Simulation summary

| Compound | Case | Theory | Remark | Infrared intensity (per cell, summed over both in-plane directions) [km/mol] |
|---|---|---|---|---|
| SiO2(101) (α-cristobalite, 4.9 single silanols/nm²) | band of the C-H stretch of CH3 bonded to N (the higher in wavenumber of 2 such; 4 modes per cell) at the reacting site after the step O-SiMe3* + Sn(NMe2)4 → O-Sn(NMe2)3* + SiMe3(NMe2) (earlier: SiMe3(NMe2) binds at O-H and loses NMe2 as HNMe2), supercell cross-section 1.6 nm² | DFT (PBEsol) | not checked against measurements; the product may have lower forms; rough, from few k-points | 92 |